{"compound": "interstitial O at the Σ3 (112)[1-10] symmetric tilt grain boundary in CsCl-type NiAl", "system": "solute coverage 4.98 atoms/nm²", "method": "r2SCAN", "shortest O-Al distance [Å]": 1.78, "shortest O-Ni distance [Å]": 1.92, "Bader charge of the O solute [e]": -1.74, "expansion normal to the boundary, relative to the clean one [Å]": 0.38}
{"compound": "aluminum (Al)", "space_group": "Fm-3m", "system": "Ta_Al-O_i pair, separated by 4.31 Å, 1 host atom adjacent to both, 4 Al around O, 108-site supercell", "method": "r2SCAN", "shortest O-Al distance [Å]": 1.86}
{"compound": "platinum dialuminide (PtAl2)", "space_group": "Fm-3m", "system": "O at a vacancy trap on the Pt sublattice, O adjacent to 3 Al", "method": "r2SCAN", "shortest O-Al distance [Å]": 1.86, "distance of O from the nearest ideal Pt site (a vacated one) [Å]": 1.08}
{"compound": "interstitial O at the (211) twin boundary in θ-CuAl2", "system": "solute coverage 1.36 atoms/nm²", "method": "r2SCAN", "remark": "may include another fault beside the boundary", "shortest O-Al distance [Å]": 1.85, "expansion normal to the boundary, relative to the clean one [Å]": 0.04}
{"compound": "niobium trialuminide (NbAl3)", "space_group": "I4/mmm", "system": "O at a vacancy trap on the Nb sublattice, O adjacent to 4 Al", "method": "r2SCAN", "shortest O-Al distance [Å]": 1.99, "distance of O from the nearest ideal Nb site (a vacated one) [Å]": 1.60}
{"compound": "titanium aluminide (TiAl)", "space_group": "P4/mmm", "system": "O at a vacancy trap on the Al sublattice, O coordinated by 1 Al and 4 Ti, one Ti displaced from its lattice site onto the Al sublattice", "method": "r2SCAN", "remark": "run without spin, though r2SCAN would give the crystal moments", "shortest O-Al distance [Å]": 1.91, "shortest O-Ti distance [Å]": 2.04, "distance of O from the nearest ideal Al site (an occupied one) [Å]": 1.89, "distance of O from the nearest vacated Ti site [Å]": 1.9}
{"compound": "IrAl", "space_group": "Pm-3m", "system": "O trapped at a vacancy of Ir, O next to 4 Al and 1 Ir", "method": "r2SCAN", "remark": "the real crystal is probably full of vacancies, unlike this ideal one", "shortest O-Al distance [Å]": 2.00, "shortest O-Ir distance [Å]": 2.10, "distance of O from the nearest ideal Ir site (a vacated one) [Å]": 1.16}
{"compound": "interstitial O at the L1_2 Al3Sc Σ5 (310)[001] symmetric tilt grain boundary", "system": "solute coverage 1.89 atoms/nm²", "method": "r2SCAN", "shortest O-Al distance [Å]": 1.80, "shortest O-Sc distance [Å]": 2.08, "expansion normal to the boundary, relative to the clean one [Å]": 0.06}
{"compound": "CsCl-type RuAl Σ75 (3 -4 0)/(2 -11 10) asymmetric grain boundary (52.2°) decorated with O interstitials", "system": "rank 90 among 127 sites, lowest MLIP energy first, solute density 0.75 nm⁻²", "method": "r2SCAN", "shortest O-Al distance [Å]": 1.85, "Bader charge of the O solute [e]": -1.44, "Voronoi volume of the O solute [Å³]": 8.7}
{"compound": "TiAlN2", "space_group": "I41/amd", "system": "interstitial O, most stable site, O takes a site of N and pushes that atom out, O next to 2 Al and 3 Ti and 1 N, host N displaced off the lattice sites", "method": "r2SCAN", "shortest O-Al distance [Å]": 1.87, "shortest O-Ti distance [Å]": 2.15, "shortest O-N distance [Å]": 2.33, "distance of O from the nearest ideal N site (a vacated one) [Å]": 0.32}